Q: What does SevenNet-l3i5 (machine-learned potential) give for InFeVBr6 in P312 (remark: not the ground state)?
A: The elastic constant C44 is 6.20 GPa, the Poisson's ratio (Hill average) is 0.322, the longitudinal speed of sound in a polycrystal is 2.648 km/s, the transverse speed of sound in a polycrystal is 1.356 km/s and the elastic Debye temperature is 144.5 K.

Q: What does PBEsol give for HfSnSe4 in P2/m (on the lattice of HfTiSe4)?
A: The density of states within about 0.2 eV of the Fermi level is 0.209 states/eV per atom.

Task: estimate the optPBE-vdW result for Sn2SiC in P3m1.
Answer: volume 20 Å³/atom

Task: estimate the PBEsol result for NaLaSn2O6 in R3.
Answer: mean electronic relative permittivity 4.610, long-wavelength refractive index (mean over directions) 2.147 and birefringence (extraordinary less ordinary index) -0.040

Q: What does PET-OMAD-S (machine-learned potential) give for hexagonal trisodium antimonide in P63/mmc?
A: The elastic constant C44 is 8.94 GPa, the Poisson's ratio (Hill average) is 0.231, the longitudinal speed of sound in a polycrystal is 3.652 km/s, the transverse speed of sound in a polycrystal is 2.160 km/s and the elastic Debye temperature is 232.1 K.

Task: estimate the r²SCAN result for Si6Sn2CGe3 in Fmm2.
Answer: density 4.058 g/cm³, mean distance to the nearest neighbour 2.246 Å, lattice constant a 9.384 Å, lattice constant b 11.75 Å, lattice constant c 9.439 Å and mean distance from C to its 4 nearest neighbours 1.998 Å

Q: What does r²SCAN give for InAlBP3 in Pmn21 (remark: without LO-TO splitting)?
A: The highest zone-center phonon is 673 cm-1.

Task: estimate the HISS result for Rb2NaNbSe4 in I-42m.
Answer: calculated band gap 2.8 eV

Task: estimate the PET-OMAD-S (machine-learned potential) result for Ta3MoSi2 in Cmmm.
Answer: volume 16 Å³/atom

Task: estimate the PBEsol result for KAlS2 in C2.
Answer: bulk modulus 17 GPa

Task: estimate the HSE06+D3(BJ) result for TaMoS3Te in P3m1.
Answer: bulk modulus 70 GPa

Q: What does r²SCAN+D3(BJ) give for PtNO2F6 in Cmmm (pressure: 1.5 GPa) (remark: without LO-TO splitting)?
A: The highest zone-center phonon is 2450 cm-1.

Q: What does r²SCAN give for Zn2Ga3ScO8 in R-3m?
A: The volume is 11 Å³/atom.

Task: estimate the r²SCAN result for AlSc2In2N5 in Imm2.
Answer: density 6.108 g/cm³, mean distance to the nearest neighbour 2.191 Å, lattice constant a 3.167 Å, lattice constant b 4.521 Å, lattice constant c 15.82 Å and mean distance from the Al site to its 6 nearest neighbours 2.173 Å

Q: What does BLYP give for KAgSnF6 in P312?
A: The volume is 19 Å³/atom.

Q: What does r²SCAN give for MgAl2TiO6 in R3 (ε_[0001] = -2.4%, uniaxial)?
A: The lowest optical phonon at the zone centre (negative if imaginary) is 259.3 cm⁻¹.

Task: estimate the r²SCAN+D4 result for Ba2PoTe in P4/mmm.
Answer: highest zone-centre vibration of the computed cell 96.83 cm⁻¹

Task: estimate the r²SCAN result for NbVN2 in Pmm2 ((1,1) superlattice).
Answer: formation energy -1.3 eV/atom

Task: estimate the HSE06 result for Ag8CuNi in Cmmm ((001)-plane biaxial strain: -1.5%).
Answer: density of states within about 0.2 eV of the Fermi level 0.244 states/eV per atom, energy relative to the unstrained cell 2.373 meV/atom and mean in-plane stress, positive in tension -1.590 GPa

Task: estimate the PBEsol+D3 result for CsRb2Au3P2 in R-3m.
Answer: electron effective mass 0.34 m_e

Task: estimate the rMS-RPBEl result for Fe2InB2 in Cmmm (constrained to the Fe2AlB2 lattice).
Answer: magnetic moment 0.6 μB/atom

Task: estimate the PET-OMat-S+D3(BJ) (machine-learned potential) result for Hg3SSe2 in Cmc21.
Answer: lowest optical phonon at the zone centre (negative if imaginary) 18.46 cm⁻¹

Task: estimate the r²SCAN result for NaTlFe2O4 in C2 (remark: doubtful: it relaxed to a cell whose proportions differ from the given one's by over 8%).
Answer: hole mass (harmonic mean over directions) 1.806 m_e and largest spin moment on one atom 3.659 μB

Q: What does PBEsol give for pyrite-type zinc dioxide?
A: The volume is 10 Å³/atom.

Q: What does HSE06 give for YZr2Al in P4/mmm (on the lattice of ScZr2Al)?
A: The calculated band gap is 0.0 eV.

Q: What does AM05 give for PbBi2TiO6 in R3 (constrained to the PbBi2ZrO6 lattice)?
A: The calculated smallest direct gap is 2.525 eV.

Task: estimate the HSE06 result for ScAl2N3 in P-6m2 (ε_[1-100] = +0.75%, uniaxial).
Answer: calculated band gap 3.7 eV

Q: What does PBEsol give for LuAgSSe in R-3m?
A: The static dielectric constant is 22.

Q: What does PET-OMat-S (machine-learned potential) give for HfPt2O6 in P-31m?
A: The volume is 12 Å³/atom.

Q: What does r²SCAN give for K3Na3O2S in Cm?
A: The formation energy is -1.2 eV/atom.

Task: estimate the PET-OMat-S+D3(BJ) (machine-learned potential) result for NaAlSi in P63/mmc.
Answer: lowest optical phonon at the zone centre (negative if imaginary) 74.69 cm⁻¹

Q: What does PBEsol give for silver thioaluminate in P3m1 ((10-10)-plane biaxial strain: +1%)?
A: The energy relative to the unstrained cell is 1.895 meV/atom and the mean in-plane stress, positive in tension is 1.747 GPa.